First-principles data

Task: estimate the r2SCAN result for AlGaSc in P-6m2.
Answer: states at the Fermi level 0.38 per eV per atom

Task: estimate the r2SCAN result for Fe2MnZn in P4/mmm.
Answer: states at the Fermi level 0.63 per eV per atom

Task: estimate the r2SCAN result for ordered Cu3In0.5Ga0.5 in Pmm2.
Answer: states at the Fermi level 0.31 per eV per atom

Q: What does r2SCAN give for Ni2ScZn3 in P6/mmm?
A: The states at the Fermi level is 0.59 per eV per atom.